First-principles data

tetragonal ordered Nb₂Te₀.₇₅Se₀.₂₅ (space group I4mm, tetragonal) | rVV10 | ΔHf -0.30 eV atom⁻¹
tetragonal BaZrN₂ (space group I-42d, tetragonal) | PET-OMat-S (machine-learned potential) | ΔHf -1.27 eV atom⁻¹
rhombohedral Na₄BaAs₂ (space group R-3m, rhombohedral) | r²SCAN | ΔHf -0.76 eV atom⁻¹
rhombohedral Au₃NbSeTe₃ (space group R3m, rhombohedral) | LDA | ΔHf -0.25 eV atom⁻¹
Fe4RuIrAl6 (space group I4/mmm) | rev-vdW-DF2 (remark: doubtful: it includes the strain energy of another functional's geometry) | ΔHf -0.52 eV atom⁻¹
orthorhombic NaLi₅Br₂I₄ (space group Cmmm, orthorhombic) | r2SCAN+D3(BJ) (remark: doubtful: it includes the strain energy of another functional's geometry) | ΔHf -1.68 eV atom⁻¹
tetragonal KN₃ (space group I4/mcm, tetragonal) | LDA (remark: doubtful: it includes the strain energy of another functional's geometry) | ΔHf -0.41 eV atom⁻¹ [experiment: formation enthalpy -1.4 kJ/mol, or -0.00363 eV/atom (298 K)]
HgCP2 (space group P21/c) | HSE (remark: doubtful: it includes the strain energy of another functional's geometry) | ΔHf 0.64 eV atom⁻¹
tetragonal NaK₂F₃ (space group I4/mmm, tetragonal) | TM | ΔHf -2.73 eV atom⁻¹
rhombohedral YZnNS (space group R-3m, rhombohedral) | HSE06+D3(BJ) | ΔHf -1.08 eV atom⁻¹
monoclinic NaLiHg₂I₆ (space group Cm, monoclinic) | r²SCAN | ΔHf -0.91 eV atom⁻¹
trigonal HfRuI₆ (space group P-31m, trigonal) | LDA | ΔHf -0.96 eV atom⁻¹